We ran r2SCAN on HSE06 geometries on Be on B's site next to Be on B's site in h-BN (P63/mmc) (at the measured lattice, charge 0, spin 1, about C1 symmetry, nucleus: B with 3 N at 1.40 to 1.47 Å, 3.13 Å from the atom with the most spin) (remark: in a test radical the isotropic part was over 25% off the all-electron value) and found that its isotropic hyperfine parameter a for ¹¹B is -12.0 MHz and its ¹¹B anisotropic hyperfine constant b (A∥ = a + 2b) is -1.54 MHz.